Computed values

tetragonal ZnF₂, Li in an interstitial position, in the growth that favours it most / r²SCAN with HSE06 band edges / defect formation energy E^f for a mid-gap Fermi level -0.74 eV
YPS4 (I41/acd), interstitial H, in the growth that favours it most / r²SCAN with HSE06 band edges / defect formation energy E^f for a mid-gap Fermi level 1.26 eV